NaCl-type MgO with 4 Ba substituted for Mg per 16 formula units, one quasi-random cell, stress-free, space group P1 by PBEsol (remark: not checked against measurements; the rock-salt cell is probably only metastable; the rock-salt cell is partly reconstructed) -> frequency of the lowest optical mode at Γ in the 32-atom cell without LO-TO splitting 48 cm^-1